compound & symmetry & functional & result \\
\hline
Cu2H2OS & Pm & GGA-PBE & cell length a 4.294 Å; unit-cell edge length b 3.761 Å; mass per unit volume 4.131 g/cc; average distance from each atom to its closest neighbor 1.487 Å; conventional-cell β 90.05 deg; shortest Cu nearest-neighbour distance 2.004 Å \\
BaSrHf2O6 & Imm2 & LAK & calculated band-gap energy 4.67 eV \\